Computed values

When Mg3SeS2 (Cmcm) is calculated with LDA (remark: doubtful: it includes the strain energy of another functional's geometry), the ΔH_mix relative to MgSe (P63/mmc) and MgS (P63/mmc) is 9.756 meV/atom.